Within r2SCAN meta-GGA, substitutional Nb_Hf in the TiN(001)-electrode/a-HfO2/TiN(001)-electrode stack (distance to the outermost electrode plane 2.1 Å, interface 1, neighbours: 1 N, 5 O, sheet density 8.6×10¹³ cm⁻²) (remark: one site in one model; not checked against measurements) is found to have a formation energy at the electrode's Fermi level (against bcc Nb and hcp Hf) of 2.55 eV.